Calculated properties

Q: What does r²SCAN ΔSCF on r²SCAN+rVV10 geometries give for a surface Zr atom (bonded to 6 O, and to O of the adsorbate; 1.1 Å below the adsorbate-free surface's top heavy atom) beside the adsorbed product of the step O-H* + MoO2Cl2 → O-MoO2Cl* + HCl on ZrO2(001) (monoclinic, hydroxylated, bridging OH at 7.5 nm⁻²) (at a coverage of 0.93/nm²) (remark: its lab check passed, but had no case like this; the product may have lower forms; less sure for a transition metal in a compound)?
A: The ΔEB(Zr 3d5/2) relative to the substrate line is -0.11 eV, the initial-state contribution to the substrate-referenced zirconium 3d5/2 binding-energy shift is -0.27 eV and the Zr 3d5/2 core-level shift from the substrate line (final-state part only) is 0.16 eV.